{"formula": "(110) ordered LaIn0.5Ga0.5 surface", "sg": "P4/mmm", "case": "8.0 Å film", "xc": "MS-PBEl", "D(E) averaged from about 0.2 eV below to about 0.2 eV above E_F [states/eV per atom]": 1.053}
{"formula": "Pu2TaRh9", "sg": "P-3m1", "case": "(0001) surface, 6.8 Å film", "xc": "r2SCAN", "D(E) averaged from about 0.2 eV below to about 0.2 eV above E_F [states/eV per atom]": 1.672}
{"formula": "(010) Sc2Ni2Zn surface", "sg": "Immm", "case": "7.7 Å film", "xc": "r2SCAN+rVV10", "D(E) averaged from about 0.2 eV below to about 0.2 eV above E_F [states/eV per atom]": 0.878}
{"formula": "(110) Mg2ScZn surface", "sg": "P4mm", "case": "13.3 Å film", "xc": "PBEsol", "D(E) averaged from about 0.2 eV below to about 0.2 eV above E_F [states/eV per atom]": 0.811}